Calculated properties

* Zn₄IrNi₃ (Pmmm, no. 47), 193Ir Mössbauer spectroscopy: DFT (r2SCAN) quadrupole splitting (Ir) -0.16 mm/s, field gradient Vzz (Ir) -0.95 ×10²¹ V/m², field gradient's asymmetry (Ir) 0.66
* ScHf2AuN (P4/mmm), 197Au Mössbauer spectrum: DFT (r2SCAN) quadrupole splitting (Au) -0.25 mm/s, field gradient Vzz (Au) -2.40 ×10²¹ V/m², field gradient's asymmetry (Au) 0.00
* AuMnTi₂ (P4/mmm, no. 123), 197Au Mössbauer spectroscopy: DFT (r2SCAN) quadrupole splitting (Au) -1.74 mm/s, field gradient Vzz (Au) -16.4 ×10²¹ V/m², field gradient's asymmetry (Au) 0.00
* Ir₃FeBa₂O₁₂ (R3̄m, no. 166), 193Ir Mössbauer spectroscopy: DFT (r2SCAN) quadrupole splitting (Ir) -3.73 mm/s, field gradient Vzz (Ir) -22.4 ×10²¹ V/m², field gradient's asymmetry (Ir) 0.71
* NbMnNiIr (Pmmm), 193Ir Mössbauer spectrum: DFT (r2SCAN) quadrupole splitting (Ir) -1.06 mm/s, field gradient Vzz (Ir) -6.56 ×10²¹ V/m², field gradient's asymmetry (Ir) 0.54
* AuFeZr₄ (P4/mcc, no. 124), 197Au Mössbauer spectroscopy: DFT (r2SCAN) quadrupole splitting (Au) 0.27 mm/s, field gradient Vzz (Au) 2.51 ×10²¹ V/m², field gradient's asymmetry (Au) 0.00
* In₃AuCa₄ (P4/mmm, no. 123), 197Au Mössbauer spectroscopy: DFT (r2SCAN) quadrupole splitting (Au) -0.33 mm/s, field gradient Vzz (Au) -3.10 ×10²¹ V/m², field gradient's asymmetry (Au) 0.00
* IrCoMn₆ (Amm2, no. 38), 193Ir Mössbauer spectroscopy: DFT (r2SCAN) quadrupole splitting (Ir) 1.47 mm/s, field gradient Vzz (Ir) 9.54 ×10²¹ V/m², field gradient's asymmetry (Ir) 0.01
* Mg2IrAu (P4/mmm), 193Ir Mössbauer spectrum: DFT (r2SCAN) quadrupole splitting (Ir) -1.61 mm/s, field gradient Vzz (Ir) -10.4 ×10²¹ V/m², field gradient's asymmetry (Ir) 0.00
* Mg6Ir2Zn (P42/mnm), 193Ir Mössbauer spectrum: DFT (r2SCAN) quadrupole splitting (Ir) -0.89 mm/s, field gradient Vzz (Ir) -5.39 ×10²¹ V/m², field gradient's asymmetry (Ir) 0.66
* Ge2IrTe2Se2 (C2/m), 193Ir Mössbauer spectrum: r2SCAN+rVV10 quadrupole splitting (Ir) 1.39 mm/s, field gradient Vzz (Ir) 8.88 ×10²¹ V/m², field gradient's asymmetry (Ir) 0.30
* Zn₂AuCu₂Ti₂ (R3̄m, no. 166), 197Au Mössbauer spectroscopy: DFT (r2SCAN) quadrupole splitting (Au) 0.24 mm/s, field gradient Vzz (Au) 2.17 ×10²¹ V/m², field gradient's asymmetry (Au) 0.42
* NaCeIrH6 (F-43m), 193Ir Mössbauer spectrum: DFT (r2SCAN) quadrupole splitting (Ir) -0.03 mm/s, field gradient Vzz (Ir) -0.182 ×10²¹ V/m², field gradient's asymmetry (Ir) 0.00
* Zr2Pd2CuAuIn2 (P-4m2), 197Au Mössbauer spectrum: DFT (r2SCAN) quadrupole splitting (Au) 0.02 mm/s
* Mn3Ir (P4/mmm), 193Ir Mössbauer spectrum: DFT (r2SCAN) quadrupole splitting (Ir) 0.13 mm/s, field gradient Vzz (Ir) 0.82 ×10²¹ V/m², field gradient's asymmetry (Ir) 0.00
* SrAu2In6 (P4/mmm), 197Au Mössbauer spectrum: DFT (r2SCAN) quadrupole splitting (Au) -2.15 mm/s, field gradient Vzz (Au) -20.3 ×10²¹ V/m², field gradient's asymmetry (Au) 0.00